{"compound": "strontium gallium tantalum oxide (Sr₄GaTaO₈)", "space_group": "Cmmm, orthorhombic", "method": "r2SCAN", "Ga 4s orbital occupancy per atom": 0.5, "occupied Ga 4s band centre relative to the VBM [eV]": -6.02, "Ga 4p orbital occupancy per atom": 0.7, "occupied Ga 4p band centre relative to the VBM [eV]": -3.68, "Ta 5d orbital occupancy per atom": 2.4, "occupied Ta 5d band centre relative to the VBM [eV]": -3.90}
{"compound": "Ca-Cu-Au compound Ca₆Cu₂Au", "space_group": "Immm, orthorhombic", "method": "r2SCAN", "Cu 3d orbital occupancy per atom": 9.9, "barycentre of the filled part of the Cu 3d band referenced to the Fermi energy [eV]": -3.11, "Au 5d orbital occupancy per atom": 9.9, "barycentre of the filled part of the Au 5d band referenced to the Fermi energy [eV]": -4.43}
{"compound": "Tb-Zn compound TbZn", "space_group": "Pm3̄m, cubic", "method": "r2SCAN", "Tb 5d orbital occupancy per atom": 2.6, "barycentre of the filled part of the Tb 5d band referenced to the Fermi energy [eV]": -1.77, "Zn 3d orbital occupancy per atom": 9.9, "barycentre of the filled part of the Zn 3d band referenced to the Fermi energy [eV]": -7.22}
{"compound": "La-Ag-Sn compound La₂AgSn₈", "space_group": "P4/mmm, tetragonal", "method": "r2SCAN", "Sn 5s orbital occupancy per atom": 1.6, "barycentre of the filled part of the Sn 5s band referenced to the Fermi energy [eV]": -6.99, "Sn 5p orbital occupancy per atom": 2.4, "barycentre of the filled part of the Sn 5p band referenced to the Fermi energy [eV]": -2.82}
{"compound": "SrBiO(BO3)", "space_group": "C2/m", "method": "r2SCAN", "O 2p orbital occupancy per atom": 5.0, "occupied O 2p band centre relative to the VBM [eV]": -2.44}
{"compound": "titanium niobium arsenide (TiNbAs)", "space_group": "Pmmn, orthorhombic", "method": "r2SCAN", "Ti 3d orbital occupancy per atom": 3.0, "barycentre of the filled part of the Ti 3d band referenced to the Fermi energy [eV]": -1.88, "Nb 4d orbital occupancy per atom": 4.4, "barycentre of the filled part of the Nb 4d band referenced to the Fermi energy [eV]": -2.63, "As 4s orbital occupancy per atom": 1.5, "barycentre of the filled part of the As 4s band referenced to the Fermi energy [eV]": -12.24}
{"compound": "Y₂PoSe₂", "space_group": "Immm, orthorhombic", "method": "r²SCAN+rVV10", "Y 4d orbital occupancy per atom": 1.8, "Po 6p orbital occupancy per atom": 4.6, "occupied Po 6p band centre relative to the VBM [eV]": -1.34, "Se 4p orbital occupancy per atom": 4.7, "occupied Se 4p band centre relative to the VBM [eV]": -2.39}
{"compound": "La-Co-Zn compound La₂Co₅Zn₁₂", "space_group": "R3̄m, rhombohedral", "method": "r2SCAN", "Zn 3d orbital occupancy per atom": 10, "barycentre of the filled part of the Zn 3d band referenced to the Fermi energy [eV]": -7.51}
{"compound": "KSr2Nb3O9", "space_group": "P-3m1", "method": "r2SCAN", "K 3p orbital occupancy per atom": 5.9, "barycentre of the filled part of the K 3p band referenced to the Fermi energy [eV]": -14.69, "Nb 4d orbital occupancy per atom": 2.8, "barycentre of the filled part of the Nb 4d band referenced to the Fermi energy [eV]": -5.82, "O 2p orbital occupancy per atom": 5.0, "barycentre of the filled part of the O 2p band referenced to the Fermi energy [eV]": -5.63}
{"compound": "ordered Rb₀.₅K₀.₅MgH₃", "space_group": "P4/mmm, tetragonal", "method": "r2SCAN", "Rb 4p orbital occupancy per atom": 6.0, "occupied Rb 4p band centre relative to the VBM [eV]": -9.90, "K 3p orbital occupancy per atom": 6.0, "occupied K 3p band centre relative to the VBM [eV]": -12.73, "H 1s orbital occupancy per atom": 1.6, "occupied H 1s band centre relative to the VBM [eV]": -1.76}
{"compound": "Tl3Pu2ZrTe6", "space_group": "C2/m", "method": "r²SCAN+rVV10", "Tl 6s orbital occupancy per atom": 1.9, "occupied Tl 6s band centre relative to the VBM [eV]": -5.58, "Tl 6p orbital occupancy per atom": 1.0, "Pu 6d orbital occupancy per atom": 2.0, "Pu 5f orbital occupancy per atom": 5.5, "occupied Pu 5f band centre relative to the VBM [eV]": -0.91}
{"compound": "C₁₂H₁₈Cl₄N₂OZn", "space_group": "P1̄, triclinic", "method": "r²SCAN+rVV10", "C 2p orbital occupancy per atom": 2.9, "occupied C 2p band centre relative to the VBM [eV]": -4.00, "O 2p orbital occupancy per atom": 5.0, "occupied O 2p band centre relative to the VBM [eV]": -4.15, "Cl 3p orbital occupancy per atom": 5.7, "occupied Cl 3p band centre relative to the VBM [eV]": -1.40}
{"compound": "Cs4AuIBr2", "space_group": "P2/m", "method": "r²SCAN+rVV10", "Cs 5p orbital occupancy per atom": 6.0, "occupied Cs 5p band centre relative to the VBM [eV]": -7.36, "Au 5d orbital occupancy per atom": 10, "occupied Au 5d band centre relative to the VBM [eV]": -0.97, "I 5p orbital occupancy per atom": 5.7, "occupied I 5p band centre relative to the VBM [eV]": -0.91}
{"compound": "barium gadolinium oxide (BaGd₂O₄)", "space_group": "Pnma, orthorhombic", "method": "r2SCAN", "Ba 5p orbital occupancy per atom": 5.9, "occupied Ba 5p band centre relative to the VBM [eV]": -10.83, "Gd 5d orbital occupancy per atom": 1.3, "occupied Gd 5d band centre relative to the VBM [eV]": -1.95, "Gd 4f orbital occupancy per atom": 7.1, "occupied Gd 4f band centre relative to the VBM [eV]": -2.04}
{"compound": "La-Zn compound LaZn₅", "space_group": "P6/mmm, hexagonal", "method": "r2SCAN", "La 5d orbital occupancy per atom": 3.2, "barycentre of the filled part of the La 5d band referenced to the Fermi energy [eV]": -2.18, "La 4f orbital occupancy per atom": 0.2, "barycentre of the filled part of the La 4f band referenced to the Fermi energy [eV]": -1.51, "Zn 3d orbital occupancy per atom": 10, "barycentre of the filled part of the Zn 3d band referenced to the Fermi energy [eV]": -7.62}
{"compound": "Y-Ni-Al compound YNi₄Al₈", "space_group": "I4/mmm, tetragonal", "method": "r2SCAN", "Y 4d orbital occupancy per atom": 2.5, "barycentre of the filled part of the Y 4d band referenced to the Fermi energy [eV]": -2.75, "Ni 3d orbital occupancy per atom": 8.9, "barycentre of the filled part of the Ni 3d band referenced to the Fermi energy [eV]": -2.39, "Al 3p orbital occupancy per atom": 2.3, "barycentre of the filled part of the Al 3p band referenced to the Fermi energy [eV]": -4.09}